Hf2ZrTiO8 (space group P-42m), neutral Hf vacancy, 24-atom cell; LAK; total spin magnetic moment of the cell 4 μB; highest spin moment of any atom 0.551 μB
ZnCdGe2P2As2 (space group C2); DFT-PBEsol; mass per unit volume 4.985 g/cc; mean nearest-neighbor separation 2.397 Å; lattice parameter a 8.005 Å; unit cell dimension b 11.07 Å; unit cell dimension c 5.641 Å; lattice angle β of the conventional cell 134.6 deg
Hf7TiC8 (space group C2/m), neutral Ti-on-Hf antisite (site 1 of 4), 32-atom cell; DFT (LDA); density of states N(E) averaged over approximately E_F ± 0.4 eV 0.157 states/eV per atom
TaPtSe2Te2 (space group P-3m1), neutral Se-on-Pt antisite, 24-atom cell; r²SCAN+rVV10; density of states N(E) averaged over approximately E_F ± 0.4 eV 0.356 states/eV per atom